Computed values

With r²SCAN+rVV10, we obtain for TiIr2O7 (space group Cmmm) a net spin moment of 0.0 μ_B/atom.
Calculations on the copper cadmium oxide CuCdO2 (space group I4/mcm) with r²SCAN+U yield a net spin moment of 0.0 μ_B/atom.
Calculations on the cobalt boride Co3B (space group I-4) with r2SCAN meta-GGA yield a net spin moment of 1.1 μ_B/atom. When Co3B (Fe3C type, Pnma) is measured, the saturation moment per atom is 0.833 μB.
With r2SCAN meta-GGA, we obtain for the molybdenum chromium boride MoCrB4 (space group R-3m) a net spin moment of 0.0 μ_B/atom.